compound, system, theory, remark, result
"GaN(0001), with three Cl for every four top Ga atoms", "etch step *GaCl2 + HF(g) → *GaCl2-F + H (on 1 N) (HF splitting its H-F bond), surface unit cell of 1.05 nm²", r²SCAN+rVV10, the polar slab has an unscreened field; the saddle covers only a later part of the step, QTAIM charge of the reacting N atom in the transition state -1.69 e; QTAIM charge of the reacting Ga atom in the transition state 1.77 e; QTAIM charge of the reacting F atom in the transition state -0.72 e; QTAIM charge of the reacting H atom in the transition state 0.59 e
β-Si₃N₄(0001) with 6.0 surface NH₂ and 6.0 surface NH species per square nanometre, "reaction N-H* + AlMe2(OiPr) → N-AlMe(OiPr)* + CH4 (first ligand exchange), surface cell area 1.50 nm²", r²SCAN+rVV10, -, "Bader net atomic charge on the reacting N atom, transition state -1.86 e; Bader net atomic charge on the reacting H atom, transition state 0.34 e; Bader net atomic charge on the reacting Al atom, transition state 2.48 e; Bader net atomic charge on the reacting C atom, transition state -0.59 e"
clean Rh(111), "reaction N2H4 → NHNH2* + H* (dissociative adsorption), surface cell area 0.99 nm²", r²SCAN+rVV10, r2SCAN+rVV10's magnetism here may be an artefact, "Bader net atomic charge on the reacting N atom, transition state -0.65 e; Bader net atomic charge on the reacting H atom, transition state 0.14 e"
otherwise bare Al₀.₂₅Ga₀.₇₅N(10-10), "reaction Mg(C5H5)2(g) + NH2* → NH(MgC5H5)* + C5H6(g) (exchange with a surface group; the two bonds swap partners) at a surface Ga atom, H on an adjacent N, 1.29 nm² surface cell", r²SCAN+rVV10, crowded by its periodic images; one random arrangement of the alloy; the saddle covers only a later part of the step, "Bader net atomic charge on the reacting N atom, transition state -1.56 e; Bader net atomic charge on the reacting H atom, transition state 0.25 e; Bader net atomic charge on the reacting Mg atom, transition state 1.71 e"
bare Co(0001), "reaction aniline → NHPh* + H* (dissociative adsorption), 0.84 nm² cell", r²SCAN+rVV10, -, "Bader net atomic charge on the reacting N atom, transition state -1.11 e; Bader net atomic charge on the reacting H atom, transition state -0.02 e"
clean Pt(111) surface, "reaction [C6H7N]* + Ru(tmm)(CO)3 → [C6H7N]Ru(tmm)(CO)2* + CO (Ru(tmm)(CO)3 = tricarbonyl(trimethylenemethane)ruthenium) at a full inhibitor layer of aniline (bound by aniline → aniline*; 1.8 per nm²), 1.67 nm² surface unit cell", r²SCAN+rVV10, a spectator ligand has slipped on or left its metal; an unconfirmed saddle, Bader net atomic charge of the reacting N at the saddle point -1.08 e; Bader net atomic charge of the reacting Ru at the saddle point 0.89 e; Bader net atomic charge of the reacting C at the saddle point 0.70 e
bare Ru(0001), "reaction [C6H5N]H* + AlEt3 → [C6H5N]AlEt2* + C2H6 (AlEt3 = triethylaluminium) at a full inhibitor layer of aniline (bound by aniline → C6H6N* + ½ H2; 1.9 per nm²), 1.57 nm² cell", r²SCAN+rVV10, -, Bader net atomic charge of the reacting N at the saddle point -1.44 e; Bader net atomic charge of the reacting H at the saddle point 0.32 e; Bader net atomic charge of the reacting Al at the saddle point 2.40 e; Bader net atomic charge of the reacting C at the saddle point -0.52 e
amorphous Al2O3 with 7.2 OH per nm², "reaction [C6H5N]H* + Ru(EtCp)2 → [C6H5N]Ru(EtCp)* + EtCpH (Ru(EtCp)2 = bis(ethylcyclopentadienyl)ruthenium) at a full inhibitor layer of aniline (bound by aniline + OH* → C6H6N* + H2O; 4.5 per nm²), less one molecule per cell,, 1.11 nm² cell", r²SCAN+rVV10, one patch of a glass that a learned potential made; the slab has a lower form, Bader net atomic charge of the reacting N at the saddle point -1.48 e; Bader net atomic charge of the reacting H at the saddle point 0.30 e; Bader net atomic charge of the reacting Ru at the saddle point 0.78 e; Bader net atomic charge of the reacting C at the saddle point -0.15 e
clean Mo(110) surface, "reaction [C6H5N]H* + MoO2Br2 → [C6H5N]MoO2Br* + HBr at a full inhibitor layer of aniline (bound by aniline → C6H6N* + ½ H2; 2.6 per nm²), 1.54 nm² surface unit cell", r²SCAN+rVV10, -, Bader net atomic charge of the reacting N at the saddle point -1.32 e; Bader net atomic charge of the reacting H at the saddle point 0.28 e; Bader net atomic charge of the reacting Mo at the saddle point 2.41 e; Bader net atomic charge of the reacting Br at the saddle point -0.39 e
bare W(110), "reaction toluidine → C7H8N* + H* (by N-H scission; toluidine = p-toluidine), 1.13 nm² cell", r²SCAN+rVV10, -, Bader net atomic charge of the reacting N at the saddle point -1.19 e; Bader net atomic charge of the reacting H at the saddle point 0.02 e
AlN(0001) surface terminated by NH₂ on three quarters of the top Al and by NH₃ on the remaining quarter, "reaction N-H* + Mo(C6H6)2 → N-Mo(C6H6)(C6H6·H)*, 1.00 nm² surface unit cell", r²SCAN+rVV10, the polar slab has an unscreened field, Bader net atomic charge of the reacting N at the saddle point -1.63 e; Bader net atomic charge of the reacting H at the saddle point 0.17 e; Bader net atomic charge of the reacting Mo at the saddle point 1.27 e; Bader net atomic charge of the reacting C at the saddle point -0.20 e